Calculations on Mo2HfCN2 [P3m1, trigonal] with DFT (r2SCAN) yield a density of 10.55 g/cm³, a mean distance to the nearest neighbour of 2.171 Å, a lattice constant a of 3.084 Å, a lattice constant c of 7.837 Å and a mean distance from the Mo site to its 6 nearest neighbours of 2.203 Å.